Calculated properties

We ran DFT-r2SCAN on Zn$_3$Hg$_3$SeTe$_5$ in P3m1 (remark: doubtful: the gap is so narrow that the bands may be crossed or inverted) and found that its theoretical bandgap is 0.1 eV.
We ran SevenNet-0 (machine-learned potential) on ordered InAl$_{0.5}$Ga$_{0.5}$Se$_3$ in P-6m2 (remark: without LO-TO splitting) and found that its top zone-centre optical mode is 323 cm^-1.
We ran DFT-PBE on SnHfO$_4$ in Cmmm and found that its frequency of the lowest Γ-point optical mode (negative values denote imaginary frequencies) is 113.5 cm^-1.
We ran PET-OMat-S (machine-learned potential) on LiNbO3-type SnMnO$_3$ (remark: without LO-TO splitting) and found that its top zone-centre optical mode is 628 cm^-1.